First-principles data

Hf2Au (I4/mmm) by r2SCAN -> bulk modulus 144 GPa
BaGa(BO3)F2 (P-62c) by an optimally tuned hybrid (PBE-based) -> tuned share of exact exchange at short range 32.9 %, spread of the Wannier function that it's tuned on 1.15 Å²